DFT results

According to HSE, a neutral vacancy on the As sublattice in La8As3P3N in No. 166 (30-atom simulation cell, with respect to the elemental phases) (remark: doubtful: it includes the strain energy of another functional's geometry) has a formation energy of 3.36 eV.
According to r²SCAN, the (010) surface plane of Ca2FeMoO6 (calcium iron molybdenum oxide) in No. 14 (t_film = 11.0 Å) has a magnetic moment of 0.40 μB per atom.
According to r²SCAN, Ti4MnRh3 in P4/mmm has a density of states within about 0.2 eV of the Fermi level of 0.846 states/eV per atom.
At the GGA-PBEsol level, Cd2HgSe2Te in No. 156 shows a shear modulus (Hill average) of 14.27 GPa, a Young's modulus (Hill average) of 38.93 GPa, an elastic constant C11 of 71.50 GPa, an elastic constant C12 of 38.39 GPa, an elastic constant C13 of 33.51 GPa and an elastic constant C33 of 75.27 GPa.
At the HSE level, the (100) surface of SrCu2As2 in P4/nmm (4.2 Å film) (remark: doubtful: it includes the strain energy of another functional's geometry) shows a surface energy of 0.73 J/m².
At the DFT-LDA level, a neutral Zn vacancy in CaCuZnAl in R3m (32-atom cell, from the pure elements) (remark: doubtful: it includes the strain energy of another functional's geometry) shows a formation energy of 1.10 eV.
At the HSE level, a thin (100)-oriented layer of Fe4Pd4Ni5 intermetallic (slab thickness of about 9 Å, indexed in the ordered cell, Fe atoms nearest the surface replaced with Co) shows a magnetic moment of 1.34 μB per atom.
According to r2SCAN+rVV10, corundum-type Ti2O3 in No. 167 has a density of states within about 0.4 eV of the Fermi level of 0.533 states/eV per atom.
According to r2SCAN+rVV10, a neutral vacancy on the Ni sublattice in CoNi2Ga6 intermetallic in No. 164 (36-atom simulation cell, with respect to the elemental phases) has a formation energy of 1.04 eV.
According to DFT-LDA, the (001) surface of YNbSi in P4/nmm (15.4 Å film) has a work function of 1.91 eV.
At the BEEF-vdW level, Nb substituting for Hf in HfSb in P213 (1 in 16) shows a density of states within about 0.4 eV of the Fermi level of 0.421 states/eV per atom.
According to DFT-LDA, Hf2Pt3Se5Te5 in Cm has a density of states within about 0.4 eV of the Fermi level of 0.322 states/eV per atom.
According to HISS, Mg2Rh intermetallic in No. 63 has a computed band gap of 0.00 eV.
Experimentally, GaS (P63/mmc) has a band gap of 2.5 eV. According to evGW0@PBEsol, β-GaS in No. 194 has a computed widest gap near the Fermi level of 2.455 eV and a computed gap between filled and empty levels of 2.455 eV.
According to optB88-vdW, a Pd-on-As substitution in famatinite-type Cu3AsSe4 (1 of 4 replaced) (remark: doubtful: it includes the strain energy of another functional's geometry) has a substitution energy of 0.06 eV.
In the lab, BiSeI (Pnma) shows an ionisation energy of 6.3 eV (approximate, BiOI contamination on sample surface). According to r2SCAN+D3(BJ), a two-dimensional crystal of BiSeI in No. 11 (1-layer slab) has an ionization energy of 6.30 eV.
At the HSE level, the Rb2MgHF3(100) surface in No. 71 (t_film = 4.0 Å) shows a surface energy of 0.28 J/m².
According to PBEsol+DMFT, the (001) surface plane of NaRuPb2O6 (sodium ruthenium lead oxide) in No. 14 (t_film = 8.1 Å) has a largest lasting moment of a d shell in the paramagnet of 0.790 μB and a largest instantaneous moment of a d shell of 1.732 μB.
At the GGA-PBEsol level, a Hg-on-In substitution in InGaAlN3 (indium gallium aluminum nitride) in No. 9 (1 of 6 replaced) shows a substitution energy of 3.40 eV.
At the MS1 level, the (110) surface plane of BaSrMgAs2 (barium strontium magnesium arsenide) in No. 36 (t_film = 13.1 Å) shows an ionization energy of 2.81 eV.
According to HSE, As substituting for Ge in cubic antiperovskite Ca3GeO in Pm-3m (1 in 8) (remark: doubtful: it includes the strain energy of another functional's geometry) has a substitution energy of -0.47 eV.
At the r²SCAN level, neutral interstitial Cd in Lu4PtCd intermetallic in No. 216 (periodic cell with 24 atoms) shows a largest shift of a host atom of 0.565 Å.
At the r²SCAN level, PrCoGe (praseodymium cobalt germanide) in No. 129 (remark: doubtful: it includes the strain energy of another functional's geometry) shows a formation energy of -0.61 eV per atom.
According to WC, LaFeCN in No. 129 (remark: doubtful: it includes the strain energy of another functional's geometry) has a formation energy of -0.67 eV per atom.
At the r2SCAN+SOC level, the In2Al2N3P(11-20) surface in No. 156 (t_film = 5.1 Å) shows an ionization energy of 5.22 eV.
At the DFT-LDA level, a neutral vacancy on the Sn sublattice in Cs2SnBrI3 in No. 71 (periodic cell with 35 atoms) (remark: doubtful) shows a net spin moment of the cell of 0.429 μB and a largest spin moment on one atom of 0.052 μB.
According to GGA-PBEsol, a Sn-on-Si substitution (site 7 of 11) in Si11C3 in No. 8 (1 of 33 replaced) has a density of states within about 0.4 eV of the Fermi level of 0.211 states/eV per atom.
At the r²SCAN level, neutral antisite Hf on the Al sublattice in Hf3Rh2PdAl3 intermetallic in No. 157 (27-atom simulation cell, with respect to the elemental phases) shows a formation energy of 1.45 eV.
At the r2SCAN+D3(BJ) level, a P-on-O substitution (site 5 of 7) in Zn3Mo2O9 (zinc molybdenum oxide) in No. 11 (1 of 36 replaced) shows a substitution energy of 5.29 eV.
According to WC, the (11-20) surface of BaCuZn2 in R-3m (8.5 Å film) has a computed band gap of 0.00 eV.
At the optPBE-vdW level, a neutral vacancy on the In sublattice (site 3 of 3) in ordered In0.375Al0.625N in No. 8 (periodic cell with 48 atoms) shows a computed widest gap near the Fermi level of 0.966 eV and a computed gap between filled and empty levels of 0.351 eV.
At the WC level, the (100) surface plane of Nb6WPt intermetallic in No. 139 (t_film = 11.4 Å) (remark: doubtful: it includes the strain energy of another functional's geometry) shows a surface energy of 2.52 J/m².